yttrium nickel mercury germanide YNiHgGe2 (space group I-4m2, tetragonal), +1.5% (001) biaxial strain / LDA / density of states within about 0.2 eV of the Fermi level: 0.257 states/eV per atom / energy relative to the unstrained cell: 3.372 meV/atom / mean in-plane stress, positive in tension: 1.940 GPa
SiGe4C (space group P3m1, trigonal), uniaxial strain ε = +2.25% along [1-100] / r2SCAN+SOC / density of states within about 0.2 eV of the Fermi level: 0.071 states/eV per atom / energy relative to the unstrained cell: 3.997 meV/atom / uniaxial stress, positive in tension: 3.067 GPa
BaPtAl6 intermetallic (space group P4/mmm, tetragonal) / PBEsol / density of states within about 0.2 eV of the Fermi level: 0.304 states/eV per atom / shear modulus (Hill average): 49.14 GPa / Young's modulus (Hill average): 122.3 GPa / elastic constant C11: 152.1 GPa / elastic constant C12: 32.86 GPa / elastic constant C13: 50.68 GPa
Ti2Ag2InGa (space group P-6m2) / optB88-vdW / density of states within about 0.2 eV of the Fermi level: 0.947 states/eV per atom
Pd2Cd3 (space group P-3m1) / PBEsol / density of states within about 0.2 eV of the Fermi level: 0.380 states/eV per atom
platinum germanide Pt3Ge (space group Pm-3m, cubic), constrained to the Ni3Ge lattice / HSE06 / density of states within about 0.2 eV of the Fermi level: 0.209 states/eV per atom / mean Fermi velocity: 5.785 10⁵ m/s
ScPtPdZn intermetallic (space group I-4m2, tetragonal) / LDA / density of states within about 0.2 eV of the Fermi level: 0.367 states/eV per atom / mean Fermi velocity: 5.846 10⁵ m/s
Zr3In3Al2 intermetallic (space group P-62m, hexagonal), constrained to the Ti3In3Al2 lattice / optB88-vdW / density of states within about 0.2 eV of the Fermi level: 0.589 states/eV per atom